DFT results

When the reaction PH3(g) → PH2* + H* (dissociative adsorption; PH2 goes to the Ge atom and H to the P atom) at the two atoms of one dimer (bare Ge and bare P) on clean Ge(001)-2×1 (2.56 nm² cell) is calculated with transition-state theory on RPBE//r2SCAN+rVV10 (remark: r2SCAN+rVV10 missed its lab check on barriers; the adsorbed state is at another site), the log10 of the rate constant in s⁻¹ from the adsorbed state at 300 °C is 4.6, the log10 of the rate constant in s⁻¹ from the adsorbed state at 400 °C is 5.8 and the log10 of the rate constant in s⁻¹ from the adsorbed state at 500 °C is 6.6.

When the reaction Si-O + HF → Si-F + H-O of one molecule with one Si-O bond in borosilicate glass with four B to 15 Si (modelled as Si30B8O72) (at one 1.63 Å bond picked as typical, with the attacked Si bonded to 4 O, and the leaving O to 2 Si at an angle of 124° to the bond) is calculated with r2SCAN on r2SCAN+rVV10 geometries (remark: not checked against measurements; the glass is a bond-switching model), the encounter complex energy relative to the infinitely separated molecule and glass is -0.33 eV.

When Ge at the C position (Ge(C)) in 4H-silicon carbide (4H polytype, hexagonal (h) C site, charge +2, 2 unpaired electrons) is calculated with r2SCAN (remark: rough, as its electronic state depends on the k-points; the force constants are rough; sensitive to a small gap between the defect's levels), the on-site spring constant k_min of germanium in the most compliant direction is 16.6 eV/Å², the on-site IFC of Ge (intermediate axis) is 16.9 eV/Å² and the on-site force constant of Ge along the stiffest direction is 24.1 eV/Å².

We ran r2SCAN on a Zr vacancy (V(Zr)) in ZrAl in Cmcm, orthorhombic and found that its ΔV_rel, 192-site supercell is -5.1 Å^3 and its shortest vacancy–Al distance is 2.71 Å.

When an isolated pair of neutral B and Lu atoms (lowest electronic state found, relative to the separate atoms) is calculated with scalar-relativistic Hartree-Fock (remark: not checked against measurements), the pair interaction energy at an interatomic distance of 0.45 Å is 763.5 eV, the pair interaction energy at an interatomic distance of 0.5 Å is 555.5 eV, the pair interaction energy at an interatomic distance of 0.6 Å is 313.3 eV, the pair interaction energy at an interatomic distance of 0.7 Å is 186.2 eV, the pair interaction energy at an interatomic distance of 0.8 Å is 112.3 eV and the pair interaction energy at an interatomic distance of 0.9 Å is 68.11 eV.

We ran r2SCAN+rVV10 on a Ti atom (in C9H21O3Ti; bonded to 3 O, and to 2 O of the surface) of the adsorbed product of the step O-H* + Ti(OiPr)4 → O-Ti(OiPr)3* + iPrOH on hydroxylated (-111) surface of monoclinic HfO2 with 2.3 terminal and 2.3 bridging OH groups per nm² (coverage 0.76 per nm²) (remark: the product may have lower forms) and found that its shortest Ti-O bond distance is 1.80 Å, its maximum bond distance r_max(Ti–O) is 1.96 Å, its minimum adsorbate–substrate bond length d(Ti–O) is 1.77 Å, its maximum bond length r_max(Ti–O_surf) is 2.07 Å and its height along the surface normal, measured from the adsorbate-free slab's topmost heavy atom is 0.7 Å.

When an anatase TiO2 supercell of 8 formula units with 2 Al and 1 Mo substituting for Ti (lowest arrangement found, stress-free, space group Cm, the ideal anatase cell's axes a ≤ b) is calculated with PBEsol on r2SCAN+rVV10 geometries (remark: this method missed its lab check), the ε∞ along a is 5.97, the ε∞ (E ∥ b) is 5.97 and the c-axis electronic dielectric constant is 5.73.

We ran PBEsol ΔSCF on r2SCAN+rVV10 geometries on a C atom (in C5H9N2, which has no bond to the surface; bonded to H and 2 N) of reacted 1,3-dimethylimidazol-2-ylidene (turned into C5H9N2 (with H from the slab, with no bond to the surface)) on amorphous SiO2 surface at a coverage of 4.1 OH per nm² (coverage 0.69 per nm²) (remark: not checked against measurements; one small patch, and a learned potential made the glass; the surface is metastable, as it has a lower form; other products may be lower) and found that its core-level C 1s binding-energy shift (relative to C bonded to 2 N in gaseous IMe) is 2.77 eV.

When Y at the Si position (Y(Si)) in beta-silicon nitride (charge -1, no free-carrier scattering, 1e20 defects/cm³) is calculated with PBEsol (partly with r2SCAN force constants) + T-matrix and Boltzmann transport (remark: the same calculation in r2SCAN missed its lab check on dopants that give free carriers; the defect's scattering is probably a little low; this method makes the pure crystal's conductivity far too high), the κ_lat perpendicular to c at 300 K is 37.4 W/(m·K) and the lattice thermal conductivity along the c axis at 300 K is 67.8 W/(m·K).

When the gas-phase dissociation Ga(vinyl)3⁺ → Ga(vinyl)2 + C2H3⁺ is calculated with ωB97M-V//ωB97X-D3(BJ) (remark: not checked against measurements), the dissociation energy (T = 0 K) is 3.38 eV.

When an In atom (bonded to 5 O; 3.94 Å from the defect) at an O vacancy holding one H (charge -1; as H on metal; the missing O was bonded to 2 In, 1 Ga and 1 Zn; nearest metals In at 1.3 Å, In at 2.1 Å, Ga at 2.3 Å, Zn at 2.7 Å and Ga at 3.4 Å) in a-InGaZnO4 (cooling rate 3 K/ps) is calculated with LAK on r2SCAN geometries (remark: such values missed their lab check, which had only other elements; a learned potential made the glass; metals trap two of the electrons, and in HSE06 such forms are almost never as stable as charge +1), the C_Q (e²qQ/h) of ¹¹⁵In is 165 MHz.

We ran r2SCAN with semicore states on an O atom (bonded to 3 In and 1 Zn at 1.95 to 2.26 Å) in amorphous InZnO_x (In/Zn = 1/2) (defect-free, quenched sample 1) (remark: such values missed their lab check; a learned potential made the glass) and found that its ¹⁷O quadrupole coupling C_Q (eQV_zz/h) is 2.41 MHz.

We ran rev-vdW-DF2//r2SCAN+rVV10 on the etch step *WOF + *F → WOF2(g) (the W is an adatom, and takes F from the terrace) on W(110) with 3.5 F per nm² on its terrace (1.13 nm² cell) (remark: not checked against measurements; a structure isn't fully relaxed; its electronic state is in doubt; the open-shell product is less sure) and found that its ΔE_rxn (to separated products) is 5.14 eV and its energy change on desorption of the gaseous product is 4.62 eV.

We ran ωB97X-D3(BJ) on the product complex of the gas-phase ligand exchange Ru(Me-amd)2(CO)2 + SiH2Cl2 → Ru(Me-amd)Cl(CO)2 + SiH2ClN(C(CH3)(NCH3))(CH3) (singlet; Me-amd: N,N'-dimethylacetamidinate) and found that its Si-N internuclear distance for the bond formed in going from reactants to products is 1.77 Å and its Mayer bond order of the Si–N bond formed in the reaction is 0.97.

We ran CCSD(T)//ωB97X-D3(BJ) on the gas-phase EI fragmentation SiH2=NH + e⁻ → [H]⁺ + SiH2N + 2e⁻ (parent molecule: silanimine) (remark: not checked against measurements) and found that its 0 K thermochemical limit for the reaction is 18.22 eV.

We ran a collision-limit estimate on PBE0-D3(BJ) on the gas-phase reaction IrI → Ir + I (remark: not checked against measurements; spin-orbit coupling is treated only roughly) and found that its log10 of the upper-bound first-order rate constant (s⁻¹) in the high-pressure limit at 200 °C is -13.4, its log10 of the upper-bound first-order rate constant (s⁻¹) in the high-pressure limit at 300 °C is -8.5 and its log10 of the upper-bound first-order rate constant (s⁻¹) in the high-pressure limit at 400 °C is -5.1.